DFT results

We ran r²SCAN on a Ga atom (bonded to 5 O; 3.67 Å from the defect) at an O vacancy (charge +2; the missing O was bonded to 1 In, 2 Ga and 1 Zn; nearest metals Zn at 2.2 Å, Ga at 2.3 Å, Ga at 2.3 Å, In at 2.5 Å and Ga at 3.3 Å) in amorphous In-Ga-Zn oxide (In:Ga:Zn = 2:3:1) (remark: such values missed their lab check; a learned potential made the glass; includes a lasting rearrangement of the glass) and found that its C_Q (e²qQ/h) of ⁷¹Ga is 12.6 MHz and its EFG tensor asymmetry is 0.57.